Simulation summary

At the scalar-relativistic Hartree-Fock level, a free pair of neutral neon and rhenium atoms (zero of energy at infinitely separated atoms, lowest electronic state obtained) (remark: not checked against measurements) shows an interaction potential at an internuclear distance of 0.6 Å of 598.0 eV, an interaction potential at an internuclear distance of 0.7 Å of 338.7 eV and an interaction potential at an internuclear distance of 0.8 Å of 202.4 eV. At the scalar-relativistic PBE0 level, a free pair of neutral arsenic and xenon atoms (zero of energy at infinitely separated atoms, lowest electronic state obtained) (remark: not checked against measurements) shows an interaction potential at an internuclear distance of 0.3 Å of 10466.7 eV, an interaction potential at an internuclear distance of 0.35 Å of 7111.4 eV, an interaction potential at an internuclear distance of 0.4 Å of 4970.6 eV, an interaction potential at an internuclear distance of 0.45 Å of 3500.0 eV, an interaction potential at an internuclear distance of 0.5 Å of 2543.9 eV and an interaction potential at an internuclear distance of 0.6 Å of 1448.5 eV.